Task: estimate the r2SCAN+rVV10 result for tetragonal (P42/nmc) Hf0.5Zr0.5O2 with Sc on 6.25% of the cation sites and compensating vacancies on 1.56% of the O sites (clamped to the polar phase's (001) plane at 0% biaxial strain, in its own lowest orientation, one quasi-random Hf15Zr15Sc2O63 cell).
Answer: mean Bader charge on Sc atoms 2.13 e, mean Bader charge on Hf atoms 2.73 e, mean Bader charge on Zr atoms 2.69 e and mean Bader charge on O atoms -1.36 e

Q: What does r2SCAN+rVV10 give for Hf₀.₅Zr₀.₅O₂ + 6.25 at.% Ge (cation basis), orthorhombic Pbca, antipolar (Hf₁₅Zr₁₅Ge₂O₆₄ SQS supercell, one configuration, matched to the polar phase's (001) plane at -2% biaxial strain, own lowest-energy orientation) (remark: not checked against measurements)?
A: The energy difference from the polar Pca2_1 film, E − E_film(Pca2_1) is -12.4 meV per formula unit.

Q: What does r2SCAN+rVV10 give for the reaction N-H* + SiMe3(NMe2) → N-SiMe3* + HNMe2 (first ligand exchange) on α-cristobalite SiO₂(101) at a coverage of 4.9 NH₂ nm⁻² (1.63 nm² slab cell) (remark: the surface is metastable, as it has a lower form)?
A: The change in activation energy on including ZPE, with the adsorbed state as the initial state is -0.05 eV, the zero-point correction to E_TS, with the separated reactants as the zero of energy is -0.04 eV, the change in the pre-reaction adsorption energy on including ZPE is 0.01 eV and the zero-point correction to ΔE_rxn, from the separated reactants to the separated products is 0.05 eV.

Q: What does scalar-relativistic Hartree-Fock give for an isolated pair of neutral Sc and Ba atoms (lowest electronic state found, relative to the separate atoms) (remark: not checked against measurements)?
A: The interaction energy at a separation of 2 Å is 7.278 eV, the interaction energy at a separation of 2.2 Å is 4.356 eV, the interaction energy at a separation of 2.4 Å is 2.702 eV and the interaction energy at a separation of 2.6 Å is 1.708 eV.

Task: estimate the transition-state theory on ωB97M-V//r2SCAN+rVV10 result for the reaction O-AlMe2* + H2O → O-AlMe(OH)* + CH4 (co-reactant's ligand exchange; following O-H* + AlMe3 → O-AlMe2* + CH4; the grafted Al is bonded to one O and one OH of the surface) on α-Al₂O₃(0001), hydroxylated, 15.3 bridging OH groups/nm² (1.37 nm² slab cell) (remark: r2SCAN+rVV10 missed its lab check on barriers).
Answer: log10 of the number of barrier crossings per second per free site from the gas at 1 Torr, 100 °C 2.0, log10 of the number of barrier crossings per second per free site from the gas at 1 Torr, 200 °C 1.8, log10 of the number of barrier crossings per second per free site from the gas at 1 Torr, 300 °C 1.8, log10 of the number of barrier crossings per second per free site from the gas at 1 Torr, 400 °C 1.8, log10(k/s⁻¹) from the adsorbed state at 100 °C 4.3 and log10(k/s⁻¹) from the adsorbed state at 200 °C 5.8

Q: What does binary-encounter-Bethe (BEB) theory on Hartree-Fock orbitals with an ωB97M-V threshold give for gaseous Ti(OEt)3 (name: triethoxotitanium) (remark: not checked against measurements; Hartree-Fock's electronic state may differ from DFT's)?
A: The Maxwell-averaged electron ionisation rate coefficient ⟨σv⟩ at T_e = 2 eV is 4.8e-16 m³/s, the Maxwell-averaged electron ionisation rate coefficient ⟨σv⟩ at T_e = 3 eV is 3.6e-15 m³/s, the Maxwell-averaged electron ionisation rate coefficient ⟨σv⟩ at T_e = 5 eV is 2.5e-14 m³/s and the Maxwell-averaged electron ionisation rate coefficient ⟨σv⟩ at T_e = 10 eV is 1.4e-13 m³/s.

Q: What does PBE0-D3(BJ)//ωB97X-D3(BJ) give for the gas-phase oxidative addition MoHCp(CO)2 + NH3 → MoH2(NH2)Cp(CO)2 (remark: the same calculation in ωB97M-V missed its lab check on transition metals' reaction enthalpies; a species has a lower, rearranged form)?
A: The ΔH of reaction at 298 K is -11.7 kJ/mol.

Q: What does transition-state theory on ωB97M-V//r2SCAN+rVV10 (no better than guessing on published processes) give for the initial uptake of SiH3Cl with no inhibitor on H/Ge(100)-(2×1) (1 H per dimer atom) vs a-SiO₂ (OH density 4.1 nm⁻²) (precursor partial pressure 10 Pa) (remark: r2SCAN+rVV10 missed its lab check on sticking probabilities; first steps on ideal surfaces, not a film's selectivity; one patch of a glass that a learned potential made; the slab has a lower form; this approach missed its lab check on selectivity)?
A: The log10 relative uptake rate (H-terminated Ge vs. SiO₂, 600 °C) is -4.6.